compound; case; method; remark; summed infrared intensity of their stretches (after the step, field normal to the surface) [km/mol]
β-Si3N4(0001) with NH2 and NH coverages of 6.0 and 6.0 nm⁻²; those unreacted N-H bonds that were held in place (21 per cell) around the step N-H* + SiPh(OMe)3 → N-SiPh(OMe)2* + MeOH, simulation cell of 1.5 nm²; finite-field PBEsol; "not checked against measurements; the product may have lower forms; each bond is taken as a local mode"; 202
otherwise H-covered Si(001)-2×1, with its top layer of Ge; those unreacted Ge-H bonds that were held in place (14 per cell) around the step SiH2* → Si* + H2(g) (bridging the two atoms of one dimer (Ge and Ge)), 2.4 nm² cell; finite-field PBEsol; "not checked against measurements; the product may have lower forms; each bond is taken as a local mode"; 229